Na2TaNbO6 (P4/mmm, #123), at p = 12 GPa by DFT-r2SCAN (remark: doubtful) -> shortest distance from Nb to another atom 1.937 Å
monoclinic NbTe2 (C2/m) by PBE+D3(BJ) -> shortest distance from Nb to another atom 2.673 Å
Nb2S5 (P2/m, #10) by DFT-PBE -> shortest distance from Nb to another atom 2.317 Å